Computed values

Ni3Si on AlGaN2(10-10) by r2SCAN -> interface energy 2.17 J/m²
cubic TiRu(100) deposited on orthorhombic SiSe$_{2}$(010) by r2SCAN+rVV10 (remark: this method failed a lab check: work of separation) -> work of separation 2.48 J/m²
zircon-type ZrSiO$_{4}$(110)/monoclinic Ga$_{2}$O$_{3}$(100) heterojunction by r2SCAN+rVV10 with HSE06 band edges -> valence offset (film less substrate) -1.31 eV, conduction offset (film less substrate) 1.01 eV
cubic LuNiSb(110)/cubic GaP(110) heterojunction by r2SCAN+rVV10 with HSE06 band edges -> valence offset (film less substrate) 1.00 eV, conduction offset (film less substrate) -0.87 eV
single-layer WSSe (S side down) contacted by Pt(111) by r2SCAN+rVV10 -> unrelaxed work of separation 1.045 J/m², spacing 2.386 Å, work function of the contact 5.807 eV, change of vacuum level on adding the sheet -1.627 eV
β-Ga$_{2}$O$_{3}$(010) covered by Ca$_{2}$N by r2SCAN -> interface energy -2.28 J/m²
BP(110) covered by TaN by r2SCAN with HSE06 band edges (remark: this method failed a lab check: a barrier's change between two contacts on one III–V crystal; this method failed a lab check: a barrier's change between two nitrides or other such compounds on Si or Ge) -> electron barrier 1.58 eV, hole barrier 0.37 eV
L10 NbIr(101) deposited on rocksaline MgMoN$_{2}$(0001) by r2SCAN+rVV10 (remark: this method failed a lab check: work of separation) -> work of separation 2.67 J/m²